Relaxed structures from a DFT study of Mo(acac)3 adsorbed on Mo(110) precovered with 8.0 CO per nm²

They can include metastable forms and reference structures, such as a clean host or a free molecule. Learned potentials proposed many of the starting structures, and made any amorphous part.

A slab (C14Mo100O14), relaxed in rev-vdW-DF2 with the first 50 atoms held:
128
Lattice="13.6343 0 0 -4.5448 12.8545 0 0 0 22.5" pbc="T T F"
Mo 0 0 6
Mo 2.727 0 6
Mo 5.454 0 6
Mo 8.181 0 6
Mo 10.907 0 6
Mo -0.909 2.571 6
Mo 1.818 2.571 6
Mo 4.545 2.571 6
Mo 7.272 2.571 6
Mo 9.998 2.571 6
Mo -1.818 5.142 6
Mo 0.909 5.142 6
Mo 3.636 5.142 6
Mo 6.363 5.142 6
Mo 9.089 5.142 6
Mo -2.727 7.713 6
Mo 0 7.713 6
Mo 2.727 7.713 6
Mo 5.454 7.713 6
Mo 8.181 7.713 6
Mo -3.636 10.284 6
Mo -0.909 10.284 6
Mo 1.818 10.284 6
Mo 4.545 10.284 6
Mo 7.272 10.284 6
Mo 0.909 1.286 8.226
Mo 3.636 1.286 8.226
Mo 6.363 1.286 8.226
Mo 9.089 1.286 8.226
Mo 11.816 1.286 8.226
Mo 0 3.856 8.226
Mo 2.727 3.856 8.226
Mo 5.454 3.856 8.226
Mo 8.181 3.856 8.226
Mo 10.907 3.856 8.226
Mo -0.909 6.427 8.226
Mo 1.818 6.427 8.226
Mo 4.545 6.427 8.226
Mo 7.272 6.427 8.226
Mo 9.999 6.427 8.226
Mo -1.818 8.998 8.226
Mo 0.909 8.998 8.226
Mo 3.636 8.998 8.226
Mo 6.363 8.998 8.226
Mo 9.089 8.998 8.226
Mo -2.727 11.569 8.226
Mo 0 11.569 8.226
Mo 2.727 11.569 8.226
Mo 5.454 11.569 8.226
Mo 8.181 11.569 8.226
Mo 8.192 0.018 10.424
Mo 13.618 0.007 10.442
Mo 10.02 2.563 10.447
Mo 0.925 5.143 10.438
Mo 6.33 5.125 10.43
Mo 3.637 5.163 10.401
Mo 8.203 7.741 10.427
Mo 10.886 7.678 10.426
Mo -0.894 10.297 10.414
Mo 1.795 10.256 10.431
Mo 6.354 12.846 10.407
Mo 2.726 0.003 10.478
Mo -0.905 2.573 10.465
Mo 1.799 2.575 10.463
Mo 4.533 2.566 10.481
Mo 7.284 2.574 10.453
Mo -1.792 5.138 10.466
Mo 9.078 5.13 10.499
Mo -0.009 7.703 10.499
Mo 2.759 7.711 10.45
Mo 5.485 7.713 10.469
Mo -3.627 10.291 10.499
Mo 4.509 10.288 10.475
Mo 7.239 10.286 10.455
Mo 0.926 12.837 10.464
Mo 3.644 1.191 12.642
Mo 9.092 1.277 12.585
Mo 2.703 3.841 12.631
Mo 8.172 3.845 12.599
Mo 5.463 3.867 12.588
Mo -0.895 6.395 12.603
Mo 10.021 6.43 12.612
Mo 0.953 8.983 12.59
Mo 3.652 8.988 12.608
Mo 6.351 9.013 12.603
Mo 9.054 8.987 12.593
Mo 0.004 11.512 12.624
Mo -2.743 11.573 12.571
Mo 0.908 1.286 12.652
Mo 6.33 1.264 12.694
Mo 11.885 1.342 12.691
Mo 10.858 3.837 12.692
Mo -0.026 3.905 12.688
Mo 1.827 6.405 12.699
Mo 4.529 6.436 12.696
Mo 5.468 11.566 12.693
Mo 8.173 11.611 12.683
Mo 7.271 6.436 12.757
Mo -1.817 8.992 12.774
Mo 2.739 11.557 12.789
C 2.352 2.491 14.015
C 12.543 2.563 14.14
C -1.25 10.345 14.147
C 6.482 5.274 14.231
C 7.96 7.647 14.228
C -2.34 7.691 14.243
C 2.078 10.296 14.235
C 3.541 12.833 14.152
C 9.909 4.266 14.435
C 9.157 11.394 14.444
O 2.18 1.355 14.546
C 5.487 1.731 14.477
C 0.877 6.609 14.485
C 3.858 7.135 14.481
C 6.178 10.839 14.453
O -0.486 3.357 14.873
O 8.576 0.63 15.045
O -0.889 11.086 15.028
O 6.188 4.802 15.282
O 11.047 7.183 15.287
O 8.258 8.162 15.258
O 1.767 9.784 15.263
O 9.481 4.417 15.509
O 9.587 11.325 15.525
O 5.143 1.903 15.575
O 0.476 6.677 15.575
O 3.696 7.458 15.589
O 6.348 10.498 15.556

A slab (C14Mo100O14), relaxed in rev-vdW-DF2 with the first 50 atoms held:
128
Lattice="13.6343 0 0 -4.5448 12.8545 0 0 0 22.5" pbc="T T F"
Mo 0 0 6
Mo 2.727 0 6
Mo 5.454 0 6
Mo 8.181 0 6
Mo 10.907 0 6
Mo -0.909 2.571 6
Mo 1.818 2.571 6
Mo 4.545 2.571 6
Mo 7.272 2.571 6
Mo 9.998 2.571 6
Mo -1.818 5.142 6
Mo 0.909 5.142 6
Mo 3.636 5.142 6
Mo 6.363 5.142 6
Mo 9.089 5.142 6
Mo -2.727 7.713 6
Mo 0 7.713 6
Mo 2.727 7.713 6
Mo 5.454 7.713 6
Mo 8.181 7.713 6
Mo -3.636 10.284 6
Mo -0.909 10.284 6
Mo 1.818 10.284 6
Mo 4.545 10.284 6
Mo 7.272 10.284 6
Mo 0.909 1.286 8.226
Mo 3.636 1.286 8.226
Mo 6.363 1.286 8.226
Mo 9.089 1.286 8.226
Mo 11.816 1.286 8.226
Mo 0 3.856 8.226
Mo 2.727 3.856 8.226
Mo 5.454 3.856 8.226
Mo 8.181 3.856 8.226
Mo 10.907 3.856 8.226
Mo -0.909 6.427 8.226
Mo 1.818 6.427 8.226
Mo 4.545 6.427 8.226
Mo 7.272 6.427 8.226
Mo 9.999 6.427 8.226
Mo -1.818 8.998 8.226
Mo 0.909 8.998 8.226
Mo 3.636 8.998 8.226
Mo 6.363 8.998 8.226
Mo 9.089 8.998 8.226
Mo -2.727 11.569 8.226
Mo 0 11.569 8.226
Mo 2.727 11.569 8.226
Mo 5.454 11.569 8.226
Mo 8.181 11.569 8.226
Mo 8.189 0.026 10.432
Mo 1.797 2.547 10.421
Mo -0.903 2.601 10.432
Mo 6.339 5.114 10.424
Mo 3.644 5.176 10.437
Mo 2.725 7.711 10.441
Mo 8.2 7.739 10.417
Mo 10.884 7.684 10.429
Mo -0.887 10.3 10.414
Mo 1.807 10.253 10.438
Mo 6.344 12.835 10.422
Mo 13.604 0.002 10.489
Mo 4.534 2.558 10.496
Mo 7.283 2.579 10.453
Mo 10.019 2.553 10.474
Mo -1.807 5.146 10.455
Mo 0.924 5.126 10.467
Mo 9.077 5.131 10.499
Mo -0.009 7.706 10.507
Mo 5.461 7.723 10.503
Mo -3.604 10.287 10.485
Mo 4.526 10.301 10.464
Mo 7.278 10.282 10.466
Mo -1.819 12.849 10.464
Mo 0.933 12.839 10.459
Mo 0.944 1.277 12.604
Mo 3.641 1.268 12.592
Mo 9.06 1.294 12.599
Mo 8.169 3.834 12.604
Mo -0.037 3.859 12.607
Mo 5.484 3.869 12.602
Mo -0.909 6.396 12.605
Mo 4.512 6.414 12.612
Mo 10.03 6.432 12.601
Mo 0.943 8.996 12.61
Mo 6.354 9.023 12.594
Mo 9.061 9 12.621
Mo 8.213 11.544 12.587
Mo -2.748 11.6 12.592
Mo -0.015 11.556 12.599
Mo 5.481 11.575 12.597
Mo 6.337 1.278 12.695
Mo 10.871 3.852 12.698
Mo 1.794 6.421 12.708
Mo 3.657 9.004 12.703
Mo 11.824 1.275 12.79
Mo 2.723 3.844 12.754
Mo 7.275 6.439 12.763
Mo -1.817 9.011 12.762
Mo 2.733 11.574 12.766
C -1.268 10.372 14.134
C 7.921 0.002 14.218
C 2.168 2.516 14.182
C 12.437 2.605 14.211
C 6.694 5.17 14.242
C -2.368 7.709 14.225
C 7.881 7.762 14.158
C 6.77 12.748 14.165
C 3.303 5.078 14.284
C 2.13 10.34 14.285
C 5.421 1.735 14.447
C 9.946 4.307 14.446
C 4.576 8.497 14.441
C 0.899 6.931 14.457
O -0.966 11.127 15.027
O 8.217 8.452 15.085
O 6.463 12.033 15.082
O 8.312 0.502 15.228
O 1.886 1.911 15.173
O -0.793 3.146 15.2
O 6.461 4.684 15.298
O 11.021 7.226 15.282
O 3.601 5.454 15.367
O 1.814 9.962 15.362
O 5.046 1.895 15.538
O 9.572 4.464 15.538
O 0.539 7.118 15.549
O 4.954 8.308 15.527

A slab (C14Mo100O14), relaxed in rev-vdW-DF2 with the first 50 atoms held:
128
Lattice="13.6343 0 0 -4.5448 12.8545 0 0 0 22.5" pbc="T T F"
Mo 0 0 6
Mo 2.727 0 6
Mo 5.454 0 6
Mo 8.181 0 6
Mo 10.907 0 6
Mo -0.909 2.571 6
Mo 1.818 2.571 6
Mo 4.545 2.571 6
Mo 7.272 2.571 6
Mo 9.998 2.571 6
Mo -1.818 5.142 6
Mo 0.909 5.142 6
Mo 3.636 5.142 6
Mo 6.363 5.142 6
Mo 9.089 5.142 6
Mo -2.727 7.713 6
Mo 0 7.713 6
Mo 2.727 7.713 6
Mo 5.454 7.713 6
Mo 8.181 7.713 6
Mo -3.636 10.284 6
Mo -0.909 10.284 6
Mo 1.818 10.284 6
Mo 4.545 10.284 6
Mo 7.272 10.284 6
Mo 0.909 1.286 8.226
Mo 3.636 1.286 8.226
Mo 6.363 1.286 8.226
Mo 9.089 1.286 8.226
Mo 11.816 1.286 8.226
Mo 0 3.856 8.226
Mo 2.727 3.856 8.226
Mo 5.454 3.856 8.226
Mo 8.181 3.856 8.226
Mo 10.907 3.856 8.226
Mo -0.909 6.427 8.226
Mo 1.818 6.427 8.226
Mo 4.545 6.427 8.226
Mo 7.272 6.427 8.226
Mo 9.999 6.427 8.226
Mo -1.818 8.998 8.226
Mo 0.909 8.998 8.226
Mo 3.636 8.998 8.226
Mo 6.363 8.998 8.226
Mo 9.089 8.998 8.226
Mo -2.727 11.569 8.226
Mo 0 11.569 8.226
Mo 2.727 11.569 8.226
Mo 5.454 11.569 8.226
Mo 8.181 11.569 8.226
Mo 2.724 0.001 10.44
Mo 8.205 0.01 10.425
Mo 1.808 2.539 10.428
Mo -0.903 2.602 10.426
Mo 10 2.571 10.439
Mo 6.347 5.12 10.417
Mo -1.816 5.158 10.444
Mo 3.652 5.169 10.438
Mo 2.726 7.711 10.435
Mo 8.201 7.734 10.419
Mo 10.886 7.691 10.427
Mo 1.807 10.248 10.436
Mo -0.898 10.318 10.435
Mo 5.464 0.009 10.502
Mo 10.897 0.006 10.459
Mo 4.521 2.582 10.456
Mo 7.271 2.571 10.467
Mo 0.926 5.115 10.47
Mo 9.07 5.135 10.501
Mo -0.007 7.705 10.497
Mo 5.469 7.721 10.505
Mo -3.615 10.272 10.455
Mo 4.526 10.305 10.454
Mo 7.266 10.29 10.469
Mo 9.08 12.843 10.489
Mo 0.914 1.302 12.59
Mo 6.34 1.301 12.585
Mo 9.047 1.316 12.624
Mo -0.016 3.837 12.591
Mo 8.227 3.823 12.597
Mo 5.475 3.87 12.613
Mo -0.899 6.412 12.598
Mo 4.517 6.425 12.604
Mo 10.041 6.409 12.611
Mo 0.936 9.013 12.615
Mo 6.35 9.023 12.584
Mo 9.069 8.987 12.613
Mo 8.202 11.54 12.589
Mo -0.034 11.555 12.61
Mo 5.476 11.556 12.647
Mo 11.762 1.235 12.677
Mo 3.647 1.3 12.703
Mo 10.927 3.85 12.664
Mo 1.794 6.424 12.698
Mo 3.649 8.989 12.699
Mo -2.75 11.558 12.694
Mo 2.715 3.857 12.762
Mo 7.283 6.42 12.812
Mo -1.816 8.981 12.755
Mo 2.737 11.585 12.768
C 7.878 0.068 14.142
C 6.747 5.005 14.126
C 7.858 7.815 14.137
C 6.708 12.787 14.099
C 1.926 2.686 14.228
C -2.412 7.678 14.19
C 3.381 5.07 14.267
C -1.213 10.215 14.275
C 2.16 10.325 14.284
C 0.876 6.92 14.44
C 4.565 8.52 14.449
C 4.554 0.839 14.459
C 11.788 3.43 14.461
C -3.667 11.996 14.454
O 6.264 11.92 14.85
O 8.28 0.792 15.022
O 6.404 4.196 14.965
O 8.24 8.58 14.995
O 10.913 7.098 15.188
O 1.514 2.25 15.257
O 3.694 5.461 15.341
O 1.885 9.949 15.373
O -0.929 10.607 15.357
O 4.942 0.671 15.544
O 12.192 3.306 15.549
O 0.505 7.104 15.53
O 4.943 8.359 15.538
O -4.047 12.142 15.544

A slab (C29H21Mo101O20), relaxed in rev-vdW-DF2 with the first 50 atoms held:
171
Lattice="13.6343 0 0 -4.5448 12.8545 0 0 0 30" pbc="T T F"
Mo 0 0 6
Mo 2.727 0 6
Mo 5.454 0 6
Mo 8.181 0 6
Mo 10.907 0 6
Mo -0.909 2.571 6
Mo 1.818 2.571 6
Mo 4.545 2.571 6
Mo 7.272 2.571 6
Mo 9.998 2.571 6
Mo -1.818 5.142 6
Mo 0.909 5.142 6
Mo 3.636 5.142 6
Mo 6.363 5.142 6
Mo 9.089 5.142 6
Mo -2.727 7.713 6
Mo 0 7.713 6
Mo 2.727 7.713 6
Mo 5.454 7.713 6
Mo 8.181 7.713 6
Mo -3.636 10.284 6
Mo -0.909 10.284 6
Mo 1.818 10.284 6
Mo 4.545 10.284 6
Mo 7.272 10.284 6
Mo 0.909 1.286 8.226
Mo 3.636 1.286 8.226
Mo 6.363 1.286 8.226
Mo 9.089 1.286 8.226
Mo 11.816 1.286 8.226
Mo 0 3.856 8.226
Mo 2.727 3.856 8.226
Mo 5.454 3.856 8.226
Mo 8.181 3.856 8.226
Mo 10.907 3.856 8.226
Mo -0.909 6.427 8.226
Mo 1.818 6.427 8.226
Mo 4.545 6.427 8.226
Mo 7.272 6.427 8.226
Mo 9.999 6.427 8.226
Mo -1.818 8.998 8.226
Mo 0.909 8.998 8.226
Mo 3.636 8.998 8.226
Mo 6.363 8.998 8.226
Mo 9.089 8.998 8.226
Mo -2.727 11.569 8.226
Mo 0 11.569 8.226
Mo 2.727 11.569 8.226
Mo 5.454 11.569 8.226
Mo 8.181 11.569 8.226
Mo 0.037 0.017 10.432
Mo 2.738 0.006 10.424
Mo 7.281 2.551 10.434
Mo 9.98 2.575 10.426
Mo 12.691 2.56 10.422
Mo 0.888 5.132 10.441
Mo 9.087 5.135 10.438
Mo 11.812 5.123 10.432
Mo -2.708 7.709 10.425
Mo 2.715 7.696 10.431
Mo 1.828 10.252 10.44
Mo 4.548 10.295 10.439
Mo 7.256 10.293 10.429
Mo 0.901 12.832 10.45
Mo 3.63 12.843 10.425
Mo 6.36 12.851 10.433
Mo 1.798 2.575 10.481
Mo 4.553 2.597 10.455
Mo 3.624 5.163 10.458
Mo 6.362 5.155 10.484
Mo -0.015 7.692 10.478
Mo 5.451 7.73 10.497
Mo 8.173 7.724 10.486
Mo -0.885 10.28 10.476
Mo 9.992 10.267 10.452
Mo 11.818 1.284 12.549
Mo 0.901 1.332 12.6
Mo 5.481 3.885 12.595
Mo 1.797 6.429 12.589
Mo 6.381 9.02 12.648
Mo 9.112 9.037 12.576
Mo 0.059 11.618 12.6
Mo 5.474 11.581 12.629
Mo 8.202 11.585 12.627
Mo 3.653 1.315 12.682
Mo 9.097 1.276 12.655
Mo 6.442 1.355 12.677
Mo 10.877 3.814 12.682
Mo 2.789 3.899 12.703
Mo 8.198 3.891 12.658
Mo -1.002 6.409 12.715
Mo 7.297 6.477 12.655
Mo 10.072 6.453 12.651
Mo 3.638 8.98 12.71
Mo -1.83 9.078 12.677
Mo -2.701 11.631 12.668
Mo 2.734 11.561 12.654
Mo -0.007 3.874 12.766
Mo 4.547 6.458 12.792
Mo 0.873 9.009 12.831
C 4.52 10.162 14.03
C 12.642 2.603 14.129
C 3.947 3.026 14.22
C 7.395 4.685 14.315
O 2.202 5.213 14.32
O 0.851 7.372 14.325
C -2.782 9.786 14.333
C 4.187 0.466 14.441
O 6.804 8.008 14.449
C 0.12 9.979 14.439
C -3.164 12.581 14.389
C 9.596 7.019 14.512
C 7.663 12.118 14.498
C 9.592 1.059 14.611
C 6.859 1.916 14.583
C 10.191 4.176 14.554
C 2.4 11.925 14.619
C 1.037 4.485 14.749
C -0.189 5.26 14.803
C -0.335 6.701 14.802
Mo 2.874 7.21 14.827
O 5.159 10.836 14.848
O 4.717 6.257 15.075
O 12.466 2.314 15.283
O 4.28 3.139 15.358
H -0.975 4.777 15.386
O 1.243 0.139 15.478
O 7.211 4.896 15.463
O -3.083 9.894 15.472
O 4.316 0.257 15.582
H 1.762 2.589 15.597
O 9.393 7.211 15.647
H 8.211 9.824 15.575
O -0.063 10.275 15.561
O 7.513 12.355 15.625
O 6.958 2.114 15.723
O 10.056 4.252 15.71
C 6.83 8.196 15.742
O 9.74 1.002 15.756
H -1.403 8.319 15.809
O 2.332 12 15.771
C 1.343 3.552 15.907
C -1.003 7.323 15.996
O 3.357 8.828 16.023
C 5.304 6.309 16.276
H -1.832 6.678 16.316
C 7.512 9.393 16.298
H 0.432 3.348 16.479
H 2.065 4.051 16.564
C 6.226 7.283 16.612
H 6.771 10.164 16.557
O 2.138 6.466 16.665
H -0.284 7.396 16.827
H 4.43 10.841 17.025
H 3.884 4.922 17.11
H 5.577 4.432 17.207
H 8.062 9.124 17.21
C 4.895 5.294 17.292
C 3.246 9.059 17.289
H 6.509 7.349 17.663
C 3.862 10.327 17.805
C 2.077 6.963 17.853
C 2.602 8.205 18.198
H 3.07 11.005 18.161
H 4.983 5.706 18.306
H 0.423 5.774 18.517
H 4.512 10.103 18.665
C 1.414 6.087 18.878
H 2.006 5.167 19.013
H 2.53 8.531 19.235
H 1.31 6.591 19.845

A slab (C29H21Mo101O20, net moment 0.5 μB), relaxed in rev-vdW-DF2 with the first 50 atoms held:
171
Lattice="13.6343 0 0 -4.5448 12.8545 0 0 0 30" pbc="T T F"
Mo 0 0 6
Mo 2.727 0 6
Mo 5.454 0 6
Mo 8.181 0 6
Mo 10.907 0 6
Mo -0.909 2.571 6
Mo 1.818 2.571 6
Mo 4.545 2.571 6
Mo 7.272 2.571 6
Mo 9.998 2.571 6
Mo -1.818 5.142 6
Mo 0.909 5.142 6
Mo 3.636 5.142 6
Mo 6.363 5.142 6
Mo 9.089 5.142 6
Mo -2.727 7.713 6
Mo 0 7.713 6
Mo 2.727 7.713 6
Mo 5.454 7.713 6
Mo 8.181 7.713 6
Mo -3.636 10.284 6
Mo -0.909 10.284 6
Mo 1.818 10.284 6
Mo 4.545 10.284 6
Mo 7.272 10.284 6
Mo 0.909 1.286 8.226
Mo 3.636 1.286 8.226
Mo 6.363 1.286 8.226
Mo 9.089 1.286 8.226
Mo 11.816 1.286 8.226
Mo 0 3.856 8.226
Mo 2.727 3.856 8.226
Mo 5.454 3.856 8.226
Mo 8.181 3.856 8.226
Mo 10.907 3.856 8.226
Mo -0.909 6.427 8.226
Mo 1.818 6.427 8.226
Mo 4.545 6.427 8.226
Mo 7.272 6.427 8.226
Mo 9.999 6.427 8.226
Mo -1.818 8.998 8.226
Mo 0.909 8.998 8.226
Mo 3.636 8.998 8.226
Mo 6.363 8.998 8.226
Mo 9.089 8.998 8.226
Mo -2.727 11.569 8.226
Mo 0 11.569 8.226
Mo 2.727 11.569 8.226
Mo 5.454 11.569 8.226
Mo 8.181 11.569 8.226
Mo 7.257 2.561 10.445
Mo -1.794 5.131 10.421
Mo 3.639 5.148 10.444
Mo 9.099 5.155 10.385
Mo -0.014 7.712 10.415
Mo 2.717 7.694 10.438
Mo 8.183 7.711 10.436
Mo 1.815 10.278 10.421
Mo 4.542 10.297 10.426
Mo -1.822 12.841 10.411
Mo 0 0.016 10.47
Mo 5.47 0.015 10.453
Mo 8.204 0.008 10.451
Mo -0.884 2.605 10.45
Mo 1.796 2.581 10.461
Mo 4.532 2.589 10.455
Mo 10.005 2.551 10.46
Mo 0.92 5.149 10.508
Mo 6.331 5.126 10.455
Mo -2.719 7.739 10.475
Mo 5.456 7.733 10.468
Mo -0.926 10.272 10.454
Mo 7.264 10.262 10.46
Mo 9.982 10.296 10.468
Mo 6.385 12.841 10.466
Mo 6.382 1.319 12.605
Mo 9.063 1.318 12.584
Mo 5.448 3.85 12.62
Mo 8.152 3.813 12.643
Mo 10.914 3.798 12.611
Mo 10.011 6.423 12.624
Mo 1.838 6.467 12.605
Mo 6.393 9.007 12.626
Mo 0.929 9.059 12.606
Mo -2.749 11.592 12.649
Mo 0.011 11.607 12.645
Mo 11.803 1.205 12.713
Mo 0.884 1.271 12.658
Mo 3.671 1.345 12.652
Mo 2.713 3.9 12.669
Mo 4.573 6.433 12.729
Mo 7.305 6.423 12.651
Mo -0.866 6.461 12.652
Mo -1.828 9.03 12.652
Mo 3.651 9.024 12.684
Mo 9.106 9 12.708
Mo 8.134 11.532 12.68
Mo 2.755 11.627 12.687
Mo 5.424 11.574 12.657
Mo -0.051 3.765 12.955
C 10.637 0.343 14.073
C 7.239 3.055 14.29
C 3.546 7.667 14.34
C 3.971 2.398 14.357
C 10.082 3.571 14.445
C 8.211 6.155 14.431
C 11.002 6.409 14.387
C 0.105 6.699 14.396
C 3.827 10.231 14.357
C -0.476 12.377 14.439
C 2.481 4.718 14.496
C 5.404 5.763 14.451
C 1.029 9.741 14.523
C 2.458 12.556 14.455
H -1.135 8.79 14.636
H 5.922 8.962 14.688
C -3.092 9.895 14.702
O 7.89 11.175 14.709
O -3.003 11.288 14.669
C 8.009 9.794 14.782
O 5.552 12.452 14.884
O -0.128 3.587 14.962
C 9.293 9.225 14.965
Mo -4.415 12.702 14.95
C -1.859 9.316 15.328
O 6.998 2.823 15.42
C 6.799 9.136 15.376
O 4.204 2.672 15.479
O 0.404 6.864 15.52
O 3.37 7.584 15.503
H 9.356 8.264 15.479
O 3.958 10.37 15.52
O 6.952 0.014 15.578
O 1.45 1.2 15.572
O 9.84 3.482 15.586
O 2.474 4.992 15.627
O 5.585 5.502 15.576
O 8.383 6.085 15.592
O 11.091 6.464 15.561
O -0.572 12.515 15.597
O 1.112 9.922 15.669
H 7.041 8.16 15.813
H -1.28 10.122 15.79
O 12.384 0.826 16.097
H -2.102 8.54 16.063
H 6.357 9.806 16.132
C -0.069 3.625 16.253
H 11.605 4.433 16.565
C 1.611 1.804 16.721
H 9.748 1.176 16.802
O -4.04 11.721 16.847
H -0.709 5.541 16.946
C 0.866 2.925 17.041
C -1.03 4.491 17.002
C 11.719 0.421 17.139
H 3.603 1.422 17.374
C 10.552 1.26 17.549
H 10.838 2.319 17.585
H 2.459 0.124 17.737
C 2.574 1.215 17.702
C 8.735 11.476 17.767
C 7.516 12.152 17.899
H 0.95 3.277 18.069
H -1.069 4.193 18.057
H 9.26 9.458 18.22
H 10.16 0.947 18.523
H 2.426 1.653 18.697
H 6.865 11.888 18.73
C 9.138 10.415 18.752
H -3.515 10.666 19.183
H 8.404 10.289 19.556

A slab (C29H21Mo101O20), relaxed in rev-vdW-DF2 with the first 50 atoms held:
171
Lattice="13.6343 0 0 -4.5448 12.8545 0 0 0 30" pbc="T T F"
Mo 0 0 6
Mo 2.727 0 6
Mo 5.454 0 6
Mo 8.181 0 6
Mo 10.907 0 6
Mo -0.909 2.571 6
Mo 1.818 2.571 6
Mo 4.545 2.571 6
Mo 7.272 2.571 6
Mo 9.998 2.571 6
Mo -1.818 5.142 6
Mo 0.909 5.142 6
Mo 3.636 5.142 6
Mo 6.363 5.142 6
Mo 9.089 5.142 6
Mo -2.727 7.713 6
Mo 0 7.713 6
Mo 2.727 7.713 6
Mo 5.454 7.713 6
Mo 8.181 7.713 6
Mo -3.636 10.284 6
Mo -0.909 10.284 6
Mo 1.818 10.284 6
Mo 4.545 10.284 6
Mo 7.272 10.284 6
Mo 0.909 1.286 8.226
Mo 3.636 1.286 8.226
Mo 6.363 1.286 8.226
Mo 9.089 1.286 8.226
Mo 11.816 1.286 8.226
Mo 0 3.856 8.226
Mo 2.727 3.856 8.226
Mo 5.454 3.856 8.226
Mo 8.181 3.856 8.226
Mo 10.907 3.856 8.226
Mo -0.909 6.427 8.226
Mo 1.818 6.427 8.226
Mo 4.545 6.427 8.226
Mo 7.272 6.427 8.226
Mo 9.999 6.427 8.226
Mo -1.818 8.998 8.226
Mo 0.909 8.998 8.226
Mo 3.636 8.998 8.226
Mo 6.363 8.998 8.226
Mo 9.089 8.998 8.226
Mo -2.727 11.569 8.226
Mo 0 11.569 8.226
Mo 2.727 11.569 8.226
Mo 5.454 11.569 8.226
Mo 8.181 11.569 8.226
Mo 0.039 0.015 10.424
Mo 2.753 0.003 10.441
Mo 5.475 -0.001 10.442
Mo 4.512 2.59 10.443
Mo 9.983 2.559 10.424
Mo 12.686 2.555 10.422
Mo 0.895 5.126 10.438
Mo 9.084 5.126 10.441
Mo 11.817 5.117 10.423
Mo 6.338 5.159 10.447
Mo -2.703 7.709 10.424
Mo 2.713 7.692 10.44
Mo 8.196 7.758 10.433
Mo -3.632 10.28 10.448
Mo 1.824 10.268 10.444
Mo 7.258 10.284 10.434
Mo 3.647 12.842 10.439
Mo 1.781 2.588 10.472
Mo 7.26 2.573 10.466
Mo 3.63 5.162 10.488
Mo -0.018 7.698 10.457
Mo 5.455 7.718 10.509
Mo -0.883 10.273 10.463
Mo 4.564 10.277 10.456
Mo 6.353 12.844 10.452
Mo 0.885 1.325 12.582
Mo 3.636 1.308 12.566
Mo 6.351 1.322 12.569
Mo 11.817 1.27 12.554
Mo 8.207 3.862 12.576
Mo 1.77 6.437 12.581
Mo 7.278 6.407 12.614
Mo 10.052 6.427 12.629
Mo 9.091 9.008 12.576
Mo 5.476 11.538 12.631
Mo 8.199 11.56 12.639
Mo 10.893 3.839 12.667
Mo 5.451 3.891 12.668
Mo -0.985 6.405 12.683
Mo -1.838 9.039 12.667
Mo 3.645 9.015 12.701
Mo -2.717 11.602 12.675
Mo 0.04 11.61 12.699
Mo 2.731 11.578 12.663
Mo 9.095 1.29 12.755
Mo -0.009 3.869 12.758
Mo 2.778 3.881 12.76
Mo 6.429 8.941 12.785
Mo 0.884 9.014 12.826
Mo 4.501 6.559 12.852
C 6.71 5.156 14.026
C 12.693 2.554 14.119
C 4.301 10.312 14.079
C 7.832 2.1 14.199
C 3.841 2.902 14.247
O 2.181 5.248 14.348
O 0.736 7.354 14.314
C -3.47 12.509 14.31
C 9.315 7.093 14.367
C -2.723 9.731 14.358
C -0.681 12.438 14.392
C 10.132 4.342 14.472
C 0.321 9.989 14.526
C 7.569 11.828 14.525
C 2.201 12.238 14.495
C 9.866 0.951 14.583
O 6.142 4.391 14.808
C 1.023 4.5 14.759
C -0.238 5.225 14.768
C -0.438 6.665 14.786
Mo 2.739 7.295 14.836
O 6.635 8.758 14.827
O 4.873 10.947 14.952
O 4.608 6.609 15.149
O 7.497 2.29 15.32
O 12.516 2.288 15.278
H -1.011 4.716 15.348
O 0.929 0.103 15.389
O 4.127 2.645 15.369
O 9.1 7.313 15.503
O -3.042 9.875 15.486
O -0.861 12.725 15.512
O 9.859 4.43 15.607
O 2.063 12.514 15.618
O 10.062 0.917 15.723
H 1.595 2.562 15.653
O 0.219 10.104 15.692
O 7.418 11.97 15.666
C 1.319 3.582 15.937
H -1.353 8.311 15.867
C -1.122 7.253 15.986
C 6.825 8.446 16.047
O 3.055 8.949 16.013
H -2.062 6.712 16.16
C 5.291 6.437 16.285
H 8.437 9.836 16.376
H 2.146 4.021 16.506
H 0.444 3.517 16.595
H 4.147 4.662 16.698
O 2.078 6.483 16.667
C 6.302 7.276 16.672
H -0.486 7.137 16.879
C 7.613 9.37 16.923
C 4.877 5.311 17.186
H 4.197 10.907 17.174
C 2.943 9.168 17.283
H 6.947 10.176 17.272
H 5.759 4.704 17.442
H 6.731 7.053 17.65
H 2.51 11.227 17.576
H 8.006 8.836 17.796
C 3.345 10.53 17.754
C 2.021 6.956 17.864
H 4.457 5.709 18.123
C 2.451 8.236 18.209
H 0.421 5.746 18.606
H 3.573 10.528 18.826
H 2.03 5.091 18.917
C 1.447 6.025 18.893
H 2.381 8.543 19.251
H 1.432 6.474 19.892
